DFT results

HISS run on a Si dangling bond (backed by three O) with added Br near the interface of SiO2 on Si0.75Ge0.25(110) strained to Si, 4.3 Å into the amorphous SiO2 from interface 2 (remark: one site in one model; the site was built around H, so may be tight; a lower structure may be missing; not checked against measurements) finished: passivation reaction energy (negative if exothermic) exchanging atoms with Br2 molecules (Fermi level at mid-gap of Si0.75Ge0.25) = -2.62 eV, passivation reaction energy (negative if exothermic) from HBr, releasing 1/2 H2 (Fermi level at mid-gap of Si0.75Ge0.25) = -2.05 eV